First-principles data

monoclinic Ba2MgB2S6 (C2/m) by r2SCAN -> constant-volume temperature coefficient of the bandgap at 300 K -0.52 meV/K, fixed-lattice el-ph contribution to ΔEg(ZPR) -206 meV, explicit electron-phonon contribution to the Eg shift at 300 K (zero-point plus thermal) -305 meV
MgCdTe2 (R3m) by r2SCAN -> constant-volume temperature coefficient of the bandgap at 300 K -0.54 meV/K, fixed-lattice el-ph contribution to ΔEg(ZPR) -58 meV, explicit electron-phonon contribution to the Eg shift at 300 K (zero-point plus thermal) -193 meV
monoclinic Na3LaNd2Te6 (C2/m) by r2SCAN (remark: 4f levels left out) -> constant-volume temperature coefficient of the bandgap at 300 K -0.36 meV/K, fixed-lattice el-ph contribution to ΔEg(ZPR) -75 meV, explicit electron-phonon contribution to the Eg shift at 300 K (zero-point plus thermal) -151 meV
beta-SrCN2 (R-3m) by r2SCAN -> thermal expansion contribution to the band gap temperature coefficient at 300 K -0.11 meV/K, thermal-expansion term of the zero-point band-gap renormalisation -18 meV, implicit (lattice dilation) shift of Eg at 300 K from its static-lattice value -40 meV
orthorhombic LaRhO3 (Pnma) by r2SCAN -> temperature coefficient of the band gap at 300 K -0.27 meV/K, band gap ZPR -159 meV, band-gap renormalisation ΔEg at T = 300 K -201 meV, band gap shift ΔEg at 300 K relative to 0 K -42 meV, orientationally averaged clamped-ion permittivity 9.70
sapphire (Al2O3) by r2SCAN -> constant-volume temperature coefficient of the bandgap at 300 K -0.57 meV/K, fixed-lattice el-ph contribution to ΔEg(ZPR) -719 meV, explicit electron-phonon contribution to the Eg shift at 300 K (zero-point plus thermal) -787 meV
orthorhombic Sr2SnS4 (Ama2) by r2SCAN -> constant-volume temperature coefficient of the bandgap at 300 K -1.27 meV/K, fixed-lattice el-ph contribution to ΔEg(ZPR) -250 meV, explicit electron-phonon contribution to the Eg shift at 300 K (zero-point plus thermal) -510 meV
orthorhombic HgP2 (Pna21) by r2SCAN -> constant-volume temperature coefficient of the bandgap at 300 K -0.43 meV/K, fixed-lattice el-ph contribution to ΔEg(ZPR) -71 meV, explicit electron-phonon contribution to the Eg shift at 300 K (zero-point plus thermal) -163 meV
beta-Sr2SiO4 by r2SCAN -> constant-volume temperature coefficient of the bandgap at 300 K -1.32 meV/K, fixed-lattice el-ph contribution to ΔEg(ZPR) -596 meV, explicit electron-phonon contribution to the Eg shift at 300 K (zero-point plus thermal) -829 meV
Ga3AlN4 (Cm) by r2SCAN -> constant-volume temperature coefficient of the bandgap at 300 K -0.33 meV/K, fixed-lattice el-ph contribution to ΔEg(ZPR) -232 meV, explicit electron-phonon contribution to the Eg shift at 300 K (zero-point plus thermal) -287 meV
cubic In3AlAs4 (P-43m) by r2SCAN -> thermal expansion contribution to the band gap temperature coefficient at 300 K -0.08 meV/K, thermal-expansion term of the zero-point band-gap renormalisation -22 meV, implicit (lattice dilation) shift of Eg at 300 K from its static-lattice value -32 meV
α-P3N5 (C2/c) by r2SCAN -> constant-volume temperature coefficient of the bandgap at 300 K -0.42 meV/K, fixed-lattice el-ph contribution to ΔEg(ZPR) -499 meV, explicit electron-phonon contribution to the Eg shift at 300 K (zero-point plus thermal) -558 meV
chalcopyrite CdGeP2 (I-42d) by r2SCAN -> temperature coefficient of the band gap at 300 K -0.34 meV/K, band gap ZPR -79 meV, band-gap renormalisation ΔEg at T = 300 K -139 meV, band gap shift ΔEg at 300 K relative to 0 K -60 meV, orientationally averaged clamped-ion permittivity 10.80 [expt.: electronic permittivity = 9.85 (chalcopyrite)]
tetragonal AgCuCdSiSe4 (I-4) by r2SCAN -> temperature coefficient of the band gap at 300 K -0.13 meV/K, band gap ZPR -54 meV, band-gap renormalisation ΔEg at T = 300 K -68 meV, band gap shift ΔEg at 300 K relative to 0 K -14 meV, orientationally averaged clamped-ion permittivity 8.10
TiS3 (P21/m) by r2SCAN -> constant-volume temperature coefficient of the bandgap at 300 K -0.06 meV/K, fixed-lattice el-ph contribution to ΔEg(ZPR) -36 meV, explicit electron-phonon contribution to the Eg shift at 300 K (zero-point plus thermal) -44 meV
cubic Mg3CdTe4 (P-43m) by r2SCAN -> temperature coefficient of the band gap at 300 K -0.65 meV/K, band gap ZPR -98 meV, band-gap renormalisation ΔEg at T = 300 K -244 meV, band gap shift ΔEg at 300 K relative to 0 K -146 meV, orientationally averaged clamped-ion permittivity 5.50
tetragonal Zn2GeSiP4 (I-4) by r2SCAN -> temperature coefficient of the band gap at 300 K -0.27 meV/K, band gap ZPR -66 meV, band-gap renormalisation ΔEg at T = 300 K -115 meV, band gap shift ΔEg at 300 K relative to 0 K -49 meV, orientationally averaged clamped-ion permittivity 10.00
chalcopyrite ZnGeAs2 by r2SCAN -> constant-volume temperature coefficient of the bandgap at 300 K -0.18 meV/K, fixed-lattice el-ph contribution to ΔEg(ZPR) -25 meV, explicit electron-phonon contribution to the Eg shift at 300 K (zero-point plus thermal) -64 meV
B1 CaO by r2SCAN -> constant-volume temperature coefficient of the bandgap at 300 K -0.27 meV/K, fixed-lattice el-ph contribution to ΔEg(ZPR) -375 meV, explicit electron-phonon contribution to the Eg shift at 300 K (zero-point plus thermal) -401 meV
orthorhombic CdP2 by r2SCAN -> thermal expansion contribution to the band gap temperature coefficient at 300 K -0.01 meV/K, thermal-expansion term of the zero-point band-gap renormalisation -1 meV, implicit (lattice dilation) shift of Eg at 300 K from its static-lattice value -2 meV
chalcopyrite MgSnAs2 (I-42d) by r2SCAN -> thermal expansion contribution to the band gap temperature coefficient at 300 K -0.04 meV/K, thermal-expansion term of the zero-point band-gap renormalisation -18 meV, implicit (lattice dilation) shift of Eg at 300 K from its static-lattice value -20 meV
CaB4O7 (Pmn21) by r2SCAN -> thermal expansion contribution to the band gap temperature coefficient at 300 K -0.13 meV/K, thermal-expansion term of the zero-point band-gap renormalisation -60 meV, implicit (lattice dilation) shift of Eg at 300 K from its static-lattice value -83 meV
Ba3(BO3)As (P63/mmc) by r2SCAN -> temperature coefficient of the band gap at 300 K -0.29 meV/K, band gap ZPR -168 meV, band-gap renormalisation ΔEg at T = 300 K -209 meV, band gap shift ΔEg at 300 K relative to 0 K -41 meV, orientationally averaged clamped-ion permittivity 4.80
monoclinic Ag2SiS3 (P21/c) by r2SCAN -> temperature coefficient of the band gap at 300 K -0.58 meV/K, band gap ZPR -125 meV, band-gap renormalisation ΔEg at T = 300 K -252 meV, band gap shift ΔEg at 300 K relative to 0 K -127 meV, orientationally averaged clamped-ion permittivity 5.80
orthorhombic Ca2TiO4 (Pnma) by r2SCAN -> thermal expansion contribution to the band gap temperature coefficient at 300 K -0.07 meV/K, thermal-expansion term of the zero-point band-gap renormalisation -17 meV, implicit (lattice dilation) shift of Eg at 300 K from its static-lattice value -29 meV
tetragonal Cs2PdI2Cl4 (I4/mmm) by r2SCAN -> constant-volume temperature coefficient of the bandgap at 300 K -0.64 meV/K, fixed-lattice el-ph contribution to ΔEg(ZPR) -96 meV, explicit electron-phonon contribution to the Eg shift at 300 K (zero-point plus thermal) -251 meV
SrZn2As2 (P-3m1) by r2SCAN -> temperature coefficient of the band gap at 300 K -0.20 meV/K, band gap ZPR -52 meV, band-gap renormalisation ΔEg at T = 300 K -95 meV, band gap shift ΔEg at 300 K relative to 0 K -43 meV, orientationally averaged clamped-ion permittivity 10.80
orthorhombic SrSi2O5 (Cmce) by r2SCAN -> constant-volume temperature coefficient of the bandgap at 300 K -0.82 meV/K, fixed-lattice el-ph contribution to ΔEg(ZPR) -707 meV, explicit electron-phonon contribution to the Eg shift at 300 K (zero-point plus thermal) -840 meV
zinc-blende BP (F-43m) by r2SCAN -> constant-volume temperature coefficient of the bandgap at 300 K -0.14 meV/K, fixed-lattice el-ph contribution to ΔEg(ZPR) -109 meV, explicit electron-phonon contribution to the Eg shift at 300 K (zero-point plus thermal) -127 meV
Ag2ZnSiS4 (Pc) by r2SCAN -> thermal expansion contribution to the band gap temperature coefficient at 300 K -0.07 meV/K, thermal-expansion term of the zero-point band-gap renormalisation -20 meV, implicit (lattice dilation) shift of Eg at 300 K from its static-lattice value -30 meV
cubic Mg6GeO8 (Fm-3m) by r2SCAN -> constant-volume temperature coefficient of the bandgap at 300 K -0.63 meV/K, fixed-lattice el-ph contribution to ΔEg(ZPR) -635 meV, explicit electron-phonon contribution to the Eg shift at 300 K (zero-point plus thermal) -711 meV
diamond-cubic Ge by r2SCAN -> constant-volume temperature coefficient of the bandgap at 300 K -0.19 meV/K, fixed-lattice el-ph contribution to ΔEg(ZPR) -25 meV, explicit electron-phonon contribution to the Eg shift at 300 K (zero-point plus thermal) -67 meV